Simulation summary

With LAK on r2SCAN geometries, we obtain for an In atom (bonded to 5 O; 3.53 Å from the defect) at an O vacancy holding one H (charge +1; as H on metal; the missing O was bonded to 1 In and 3 Zn; nearest metals Zn at 1.7 Å, In at 2.2 Å, Zn at 2.4 Å, Zn at 2.5 Å and In at 3.3 Å) in amorphous In-Zn oxide (In:Zn = 1:1) (remark: such values missed their lab check, which had only other elements; a learned potential made the glass) a quadrupole coupling constant C_Q of ¹¹⁵In of 292 MHz.
With transition-state theory on HSE06-D3(BJ)//r2SCAN+rVV10 with a CCSD(T) cluster correction, we obtain for the etch step (*O)2Si(OH)2 + H2O(g) + NH3(g) → (*O)Si(OH)3 + *OH + NH3(g) (H2O breaking the Si-O back bond, with NH3 as the proton's relay; once the site has reacted with 1 H2O) on noncrystalline SiO2 surface with 4.1 OH per 100 Å² (at the Si atom initially coordinated to four O atoms at 1.61, 1.63, 1.63 and 1.63 Å, breaking the 1.63 Å bond, 1.45 nm² supercell) (remark: r2SCAN+rVV10 missed its lab check on barriers; a higher saddle may lie on the way; one patch of a glass that a learned potential made; one site of one small amorphous model; the products lie above the transition state; the surface is metastable, as it has a lower form) a log10 of the forward rate constant (s⁻¹) at 25 °C, starting from the adsorbed reactant of -9.2, a log10 of the forward rate constant (s⁻¹) at 250 °C, starting from the adsorbed reactant of -0.1 and a log10 of the forward rate constant (s⁻¹) at 600 °C, starting from the adsorbed reactant of 4.8.
With PBEsol on r2SCAN geometries, we obtain for Li in solid solution in MoSi2 [I4/mmm] (chemical-potential range limited by precipitation of the pure elements or by vacancies forming spontaneously, without other compounds as competing phases) (remark: the same calculation in r2SCAN missed its lab check; may not be converged with the cell's size; this route is in doubt) an activation energy for Si-vacancy-mediated diffusion at equilibrium under Mo-rich conditions, referenced to the most stable site of 2.72 eV and a Si-rich equilibrium activation enthalpy of diffusion via V_Si, with its most stable site as the zero of energy of 3.86 eV.
With HSE06 ΔSCF on r2SCAN geometries, we obtain for the O atom (of those within 4 Å) whose 1s level changes most at an O vacancy (charge 0) in amorphous gallium zinc oxide with an atomic Ga:Zn ratio of 1:1 (remark: not checked against measurements; a learned potential made the glass) a mean O 1s binding energy of 8 sites minus that of all O atoms in the defect-free film of -0.13 eV, an E_b(O 1s, lowest of 8 sites) − E_b(O 1s, defect-free film mean) of -1.17 eV, an E_b(O 1s, highest of 8 sites) − E_b(O 1s, defect-free film mean) of 0.76 eV and a 1σ spread of the O 1s core-level binding-energy shift over 8 sites of 0.66 eV.
Calculations on the S–Ti pair (neutral atoms, isolated) (state: lowest found, ratio: interaction energy / unscreened nuclear repulsion energy) with scalar-relativistic r2SCAN (remark: not checked against measurements) yield a Coulomb screening function at an internuclear distance of 0.45 Å of 0.0924, a Coulomb screening function at an internuclear distance of 0.5 Å of 0.0770, a Coulomb screening function at an internuclear distance of 0.6 Å of 0.0553 and a Coulomb screening function at an internuclear distance of 0.7 Å of 0.0412.
Calculations on rutile TiO2 ((100) film at -1% biaxial strain, space group Pnnm, the ideal rutile cell's axes) with DFT-LDA (remark: the same calculation in r2SCAN+rVV10 missed its lab check; r2SCAN+rVV10 missed a lab check of how strain shifts anatase's soft mode; undoped rutile TiO2 comes out much too soft) yield an ω_soft (E ∥ a) of 132 cm^-1, a b-axis soft-mode frequency of 148 cm^-1, an ω_soft (E ∥ c) of 150 cm^-1, a fractional soft-mode contribution to ε_ion along a of 0.97, a soft-mode fraction of the ionic dielectric tensor component ε_ion,bb of 0.96 and a Δε_soft/ε_ion along c of 1.
With r2SCAN on r2SCAN+rVV10 geometries, we obtain for a Cl atom (bonded to Zr; accepting an H bond from O; one of 4 alike) of intact adsorbed ZrCl4 on (111) surface of TiN with a full oxygen overlayer where the next nitrogen layer would lie and hydrogen on every third oxygen atom (adsorbed at a surface density of 1.08 × 10¹⁴ per cm²) (remark: an idealized termination) a ground-state QTAIM charge of Cl of -0.63 e, a final-state partial charge on Cl from Bader analysis, including the charge of the core hole of 0.03 e, a Bader electron gain ΔN of the adsorbate in response to core ionization (overestimates the transferred charge) of 0.50 and a spread of initial-state Cl 2p3/2 binding-energy shifts over like sites (maximum minus minimum) of 0.34 eV.
With rev-vdW-DF2, we obtain for Ru(CH3C(O)CC(CH3)O) on the Al-terminated RuAl(100) surface a net adsorbate charge (Bader partitioning of the electron density) of -3.19 e, a change in work function due to adsorption of one adsorbate per 1.07 nm² of 0.32 eV and a top harmonic vibrational frequency of the adsorbed species of 3042 cm^-1.
With HSE, we obtain for the Ga vacancy in beta-Ga2O3 [C2/m] (Ga tetrahedral site, q = -3) (remark: a lower structure may have been missed; this charge state may not be the stable one) a distance of the 2 nearest-neighbour O atoms from the vacant lattice site of 1.95 angstrom, a 3rd shortest vacancy–O distance of 2.00 angstrom and a distance from the vacancy site to the 4th closest O atom of 2.05 angstrom.
Calculations on the gas-phase dissociative ionization e⁻ + Hf(NMe2)2(OMe) → Hf(NMe2)(OMe) + NMe2⁺ + 2 e⁻ with B2GP-PLYP-D3(BJ)//ωB97X-D3(BJ) (remark: not checked against measurements; a ground state's spin is unsure; the ion is taken intact, though it has a lower isomer) yield a thermodynamic threshold (T = 0 K) of 12.56 eV.
With GGA-PBEsol, we obtain for hydrogen at the Σ13 (431)[-111] symmetric tilt boundary of body-centered cubic Mo (1.01 nm² per solute atom) (remark: only its sign in r2SCAN was checked against measurements) a Rice-Wang change in cleavage work per impurity atom (negative when embrittling), impurity left in place on cleavage of -0.57 eV.
With RPA+rSE@PBEsol//r2SCAN+rVV10, we obtain for MeOH adsorbed on bare monoclinic ZrO2(-111) (non-dissociative adsorption, θ = 0.75 nm⁻²) (remark: not checked against measurements) an adsorption energy, defined as E(adsorbate/surface) − E(surface) − E(free adsorbate) of -1.41 eV.